Computed values

VInAsF6 (P3); HSE06; enthalpy of formation: -2.35 eV per atom
HfWN (P31m); LDA (remark: doubtful: it includes the strain energy of another functional's geometry); enthalpy of formation: -1.05 eV per atom
HfPd₂Mg (P6₃/mmc); LAK; enthalpy of formation: -0.53 eV per atom
Ta₂GaGe (R3m); PBEsol; enthalpy of formation: -0.10 eV per atom
BeZnSn₂P₂As₂ (P1); r2SCAN; enthalpy of formation: -0.27 eV per atom
PtNi₂Ge₄ (R3̄m); BEEF-vdW; enthalpy of formation: -0.24 eV per atom
Cs₂Na₂Mg₄Sb₃As (I4mm); optPBE-vdW; enthalpy of formation: -0.59 eV per atom
BaLa2Ru (R3m); PBEsol; enthalpy of formation: -0.10 eV per atom
Y₂H₂Te₃Se (Pm); PET-OMAD-S+D3(BJ) (machine-learned potential) (remark: doubtful: it relaxed to a cell whose proportions differ from the given one's by over 8%); enthalpy of formation: -0.85 eV per atom
BaCuPF (P4/nmm); r²SCAN+rVV10; enthalpy of formation: -1.98 eV per atom
ZnCdGeSe4 (I-4); r2SCAN; enthalpy of formation: -0.59 eV per atom
Ag₂CrO₂ (P3̄m1); RPA@r²SCAN; enthalpy of formation: -1.22 eV per atom
Ga3AlP3Sb (Amm2); rSCAN (remark: doubtful: it includes the strain energy of another functional's geometry); enthalpy of formation: -0.45 eV per atom
Ge3BiGaTe6 (R3m); HSE06 (remark: doubtful: it includes the strain energy of another functional's geometry); enthalpy of formation: -0.11 eV per atom
Na₂MnI₅Br (I4mm); r2SCAN; enthalpy of formation: -0.99 eV per atom
Heusler HfPd₂Al (Fm3̄m); LDA (remark: doubtful: it includes the strain energy of another functional's geometry); enthalpy of formation: -0.86 eV per atom
WMo₂O₈ (P3̄m1); vdW-DF-cx; enthalpy of formation: -2.12 eV per atom
SnSSe (P3̄m1); rVV10; enthalpy of formation: -0.39 eV per atom
Ru₆AlSi (P4/mmm); r²SCAN+rVV10; enthalpy of formation: 0.04 eV per atom
Na2TeBr3Cl3 (Cm); MACE-MPA-0 (machine-learned potential); enthalpy of formation: -1.15 eV per atom
CrCo3 (Pm-3m); RPA@PBEsol (remark: doubtful: it includes the strain energy of another functional's geometry); enthalpy of formation: 0.15 eV per atom
NaCdI₃ (C2/m); SevenNet-0+D3(BJ) (machine-learned potential); enthalpy of formation: -1.10 eV per atom
NaIn₂BiI₆ (R3); PBEsol; enthalpy of formation: -0.75 eV per atom
Pd4Au4Ge (I4/mmm); r2SCAN; enthalpy of formation: -0.11 eV per atom